Calculated properties

gas-phase dissociative electron attachment e⁻ + SnMe(OMe) → Sn(OMe) + CH3⁻ / r²SCAN-D4//ωB97X-D3(BJ) (remark: not checked against measurements) / 0 K thermochemical threshold energy 2.42 eV
gas-phase reaction CoCl2 + NH3 → CoCl(NH2) + HCl / ωB97M-V//PBE0-D3(BJ) (remark: not checked against measurements) / reaction enthalpy change, ΔH_rxn (298 K) 103.5 kJ/mol / ΔGr at 298 K and 1 bar 99 kJ/mol / ΔGr at 500 K and 1 bar 96 kJ/mol / ΔGr at 700 K and 1 bar 93 kJ/mol
Sc vacancy on Al-terminated L12 Al3Sc(210), without reconstruction, thermodynamically most stable termination / PBEsol (remark: the same calculation in r2SCAN missed its lab check on pure metals' adatoms; its lowest form is Al vacancy plus Sc vacancy plus Al adatom; a lower form of the defect may exist; this ideal face wouldn't be stable in equilibrium) / migration barrier along [001] 2.61 eV / diffusion activation energy Q = E_f + Em along [001], stoichiometric crystal at 300 °C 3.25 eV / migration barrier along [001] relative to the lowest metastable state on the path 1.88 eV
isolated neutral Nb–Cd atom pair, lowest state found, referenced to the free atoms / scalar-relativistic MP2 (remark: not checked against measurements; less sure, as one determinant describes the pair poorly) / E_int at R = 2.4 Å 0.228 eV
diamond-cubic Ge in Fd-3m, As on Ge's site next to C on Ge's site, at the measured lattice, charge -1, atom: C with 3 Ge at 1.95 to 1.96 Å, part of the defect / PBEsol ΔSCF on r²SCAN geometries (remark: such values missed their lab check; one k-point can split like atoms by about 0.3 eV; less sure, as charge may have moved towards the hole) / C 1s BE shift referenced to the carbon-on-germanium defect with charge 0 -1.60 eV
isolated neutral Ne–In atom pair, lowest-energy state found, zero impact parameter, as a function of c.m. collision energy / scalar-relativistic LDA (remark: not checked against measurements) / r_min at 1000 eV 0.4944 Å / r_min at 3000 eV 0.3253 Å
InP(100)-(2×2), ending in P dimers with one H each, etch step *In + *PH + HF(g) + H2O(g) → *In-F + *PH-H + H2O(g) (HF splitting its H-F bond over In and PH, with H2O as the proton's relay), 1.39 nm^2 surface supercell / ωB97M-V//r²SCAN+rVV10 (remark: not checked against measurements) / activation barrier relative to the adsorbed state 1.05 eV / ΔETS (relative to the separated reactants) 0.07 eV / reverse activation energy from the adsorbed products 1.13 eV
wurtzite AlN with Y on 25% of the cation sites, stress-free, one quasi-random Al36Y12N48 cell, single domain / HSE06 (remark: the same calculation in r2SCAN+rVV10 missed its lab check) / piezoelectric charge constant d33 12.4 pm/V / piezoelectric charge constant d31 -5.3 pm/V / piezoelectric charge constant d15 -4.5 pm/V / d33,f (clamped film, along c) 7.49 pm/V
gas-phase reaction SeH(NiPr2) → Se + HNiPr2 / transition-state theory on PBE0-D3(BJ) (remark: not checked against measurements; the products need a change of spin) / log10 k∞ (s⁻¹) at 200 °C -1.7 / log10 k∞ (s⁻¹) at 300 °C 0.9 / log10 k∞ (s⁻¹) at 400 °C 2.8
surface reaction Hacac(ads) → acac(ads) + H(ads) on Ru(10-15), Hacac: acetylacetone (enol), acac: acetylacetonate / optB88-vdW//rev-vdW-DF2 (remark: not checked against measurements) / reaction energy at infinite separation of the adsorbed species -0.62 eV
amorphous oxide with a metal composition of In:Ga:Zn = 5:1:6, O atom (bonded to 4 In at 2.07 to 2.32 Å), non-defective cell, melt-quench realization 3 / HSE06 on r²SCAN geometries (remark: such values missed their lab check; a learned potential made the glass; the sign means little, as η is near 1) / ¹⁷O C_Q -1.81 MHz
zinc-blende Si0.5Ge0.5 in F-43m, mercury replacing silicon, ordered alloy, q = -2 / r²SCAN (remark: such values missed their lab check; one k-point can split like atoms by about 0.3 eV; the frozen core may make Si's shifts 10 to 20% too large) / initial-state chemical shift of the Si 2p binding energy with respect to the defect-free host, averaged over 6 atoms located 3.9 Å from the center of the defect -0.57 eV / initial-state chemical shift of the Si 2p binding energy with respect to the defect-free host, averaged over 5 atoms located 4.0 Å from the center of the defect -0.57 eV
gas-phase fragmentation of MoClBr4⁺ to Br⁺ and neutral MoClBr3 / ωB97M-V//ωB97X-D3(BJ) (remark: not checked against measurements; unsure, as CCSD(T) disagrees; a ground state's spin is unsure) / energy of dissociation at 0 K 3.52 eV
clean platinum (111) surface, reaction MoO2Cl2 → MoO2Cl* + Cl* at a full inhibitor layer of aniline (bound by aniline → aniline*; 1.8 per nm²), simulation cell cross-section 1.67 nm² / optB88-vdW//r²SCAN+rVV10 (remark: not checked against measurements) / ΔE, separated reactants → adsorbed products -1.65 eV
amorphous oxide with a metal composition of In:Ga:Zn = 2:1:2, In atom (bonded to 5 O; to 6 O without the defect; 2.37 Å from the defect) at an O vacancy holding one H (charge +1; as H on metal; the missing O was bonded to 3 In and 1 Ga; nearest metals Ga at 1.9 Å, In at 2.2 Å, In at 2.4 Å, In at 2.5 Å and Ga at 3.4 Å) / LAK on r²SCAN geometries (remark: such values missed their lab check, which had only other elements; a learned potential made the glass; the sign means little, as η is near 1) / C_Q(¹¹⁵In) 122 MHz
C2H6* → 2 CH3* on Mo(321) / harmonic transition-state theory on rev-vdW-DF2 (remark: this method missed its lab check on barriers) / log10(kf/s⁻¹) at 200 °C -2.4 / log10(kf/s⁻¹) at 300 °C 0.2 / log10(kf/s⁻¹) at 400 °C 2.0 / log10 of the site-normalized backward rate constant in s⁻¹ at unit coverages, 300 °C -9.9 / log10 of the reactive sticking probability at 300 °C -11.4